Simulation summary

1. OH-terminated amorphous SiO2 (4.1 OH nm⁻²), reaction [C11H19O2]* + RuO4 → [C11H19O2]O2RuO2* at a full inhibitor layer of 2,2,6,6-tetramethyl-3,5-heptanedione (enol) (bound by Hthd + OH* → C11H19O2* + H2O; 1.4 per nm²), A = 1.45 nm² per cell: optB88-vdW//r²SCAN+rVV10 (remark: not checked against measurements; one patch of a glass that a learned potential made; the reference layer relaxed to a lower form; the slab has a lower form) transition-state energy (relative to the separated reactants) 0.03 eV, activation barrier (from the adsorbed state) 0.57 eV, reaction energy (from the separated reactants to the adsorbed products) -1.02 eV
2. gas-phase reaction WCl5(NiPr2) → WCl5 + NiPr2: a collision-limit estimate on r²SCAN-D4//PBE0-D3(BJ) (remark: not checked against measurements; spin-orbit coupling is treated only roughly) log10 of an upper bound on the high-pressure rate constant in s⁻¹ (200 °C) 1.4, log10 of an upper bound on the high-pressure rate constant in s⁻¹ (300 °C) 4.7, log10 of an upper bound on the high-pressure rate constant in s⁻¹ (400 °C) 7.1
3. Ir (space group Fm-3m, #225), fully relaxed (111)[1-10] shear deformation: r²SCAN (remark: past the first instability in r2SCAN) strain energy (at 12.2% shear strain) 130.9 meV/atom, strain energy (at 14% shear strain) 165.1 meV/atom, strain energy (at 15.8% shear strain) 199.6 meV/atom, strain energy (at 17.5% shear strain) 233.0 meV/atom
4. amorphous SiOCN with 11% H (modelled as Si40O40N18C10H14), one HF molecule, at one cell's bottleneck, centred 2.74 Å from the nearest atom of the undisturbed glass, closest contact H to O 2.33 Å, at the transition state: r²SCAN+rVV10 (remark: the glass is a bond-switching model; for the intact gas, which may also react with the glass) harmonic wavenumber of the guest with the glass held still (highest mode) 3980 cm-1, harmonic wavenumber of the guest with the glass held still (2nd highest mode) 440 cm-1, harmonic wavenumber of the guest with the glass held still (3rd highest mode) 140 cm-1, harmonic wavenumber of the guest with the glass held still (4th highest mode) 110 cm-1, harmonic wavenumber of the guest with the glass held still (5th highest mode) 60 cm-1
5. amorphous indium-zinc oxide (1:1 In:Zn), Zn atom (bonded to 4 O; 3.40 Å from the defect) at an O vacancy holding two H (charge +2; as one H on metal and a hydroxyl; the missing O was bonded to 4 In; nearest metals In at 1.9 Å, In at 2.2 Å, In at 2.3 Å, In at 2.3 Å and Zn at 3.5 Å): r²SCAN (remark: such values missed their lab check; a learned potential made the glass) quadrupole coupling C_Q of ⁶⁷Zn 22.3 MHz, field-gradient asymmetry η 0.21
6. As substituting for Si at the Σ5 (001) twist grain boundary in diamond-cubic Si, most stable site, charge 0, one solute atom per 1.48 nm²: r²SCAN (remark: a carrier is delocalized, so it depends on the cell's size) shortest As-Si distance from the solute 2.34 Å, Bader charge of the As solute -0.93 e, Hirshfeld magnetic moment of the As solute 0.06 μB, Voronoi volume of the As solute 20.3 Å³
7. Si-C cleavage by HF2⁻(aq) in Si(OH)3-CH2SiH3 (cluster model for SiC or SiCO), no further explicit waters, etchant at 1 mol/L, associative path: ωB97M-V/SMD//B3LYP-D4 (remark: this method missed its lab check; with so few waters the separated reactants lie too high, so the etchant seems too reactive) electronic energy of the reactant complex relative to the separated reactants -46.4 kJ/mol, electronic energy of the first transition state relative to the separated reactants (Si-F forms) -11.6 kJ/mol, electronic energy of the intermediate relative to the separated reactants (adduct) -31.3 kJ/mol, electronic energy of the second transition state relative to the separated reactants (Si-C breaks and H transfer) 78.6 kJ/mol, electronic energy of the product complex relative to the separated reactants -158.5 kJ/mol
8. zinc-blende SiC, Sn(C), with 1 × 10²⁰ cm⁻³ of charge-neutral defects: r²SCAN + T-matrix and Boltzmann transport (remark: this method missed its lab check) mean phonon-defect scattering rate from the mass change alone (2 THz) 1.2 ns⁻¹, mean phonon-defect scattering rate from the mass change alone (3 THz) 10 ns⁻¹, mean phonon-defect scattering rate from the mass change alone (4 THz) 79 ns⁻¹, mean phonon-defect scattering rate from the mass change alone (6 THz) 300 ns⁻¹, mean phonon-defect scattering rate from the mass change alone (8 THz) 83 ns⁻¹, mean phonon-defect scattering rate from the mass change alone (12 THz) 73 ns⁻¹
9. t-phase ZrO2 (P42/nmc) with 3.12% Mg (cation-site basis) and 1.56% compensating O vacancies (O-site basis), +3% biaxial strain relative to the polar phase's (111) plane, lowest-energy orientation for this phase, one Zr31MgO63 SQS cell: LDA (remark: not checked against measurements; the tetragonal cell is distorted, and is tetragonal only on average) mean optical permittivity 5.38
10. SiO2 on Si0.75Ge0.25(110) biaxially strained to the Si lattice constant, Si atom (bonded to 4 Si at 2.34 to 2.35 Å; 2.6 Å from the defect's centre; 6.5 Å into the Si0.75Ge0.25 from the interface) at interstitial H (charge -1; 8.5 Å into the Si0.75Ge0.25 from the interface) in a stack: PBEsol ΔSCF on HSE06 geometries (remark: atoms' shifts narrowly missed their lab check; one small model of the interface; the frozen core made Si's shifts 12% too large in test molecules) core-level Si 2p binding-energy shift (relative to the same atom without the defect) -0.49 eV, initial-state part of the Si 2p shift (relative to the same atom without the defect) -0.46 eV, final-state (screening) part of the Si 2p shift (relative to the same atom without the defect) -0.03 eV
11. OH-terminated amorphous Al2O3 (7.2 OH nm⁻²), Mo(CO)6 adsorbed on a full inhibitor layer of bis(dimethylamino)dimethylsilane (bound by SiMe2(NMe2)2 + H* → SiC4H12N* + C2H7N; 1.8 per nm²), less one molecule per cell,, A = 1.11 nm² per cell: transition-state theory on ωB97M-V//r²SCAN+rVV10 (remark: not checked against measurements; one patch of a glass that a learned potential made; the slab has a lower form; with estimated vibrations) Arrhenius activation energy of molecular desorption (250 °C) 0.72 eV, log10 of the rate constant of molecular desorption in s⁻¹ (150 °C) 7.8, log10 of the rate constant of molecular desorption in s⁻¹ (250 °C) 9.5, log10 of the rate constant of molecular desorption in s⁻¹ (350 °C) 10.6
12. free pair of neutral fluorine and argon atoms, lowest-energy electronic solution found, vs. two non-interacting atoms: scalar-relativistic LDA (remark: not checked against measurements) interaction energy (1.4 Å apart) 4.490 eV, interaction energy (1.5 Å apart) 2.595 eV, interaction energy (1.6 Å apart) 1.299 eV, interaction energy (1.8 Å apart) -0.077 eV, interaction energy (2 Å apart) -0.528 eV, interaction energy (2.2 Å apart) -0.573 eV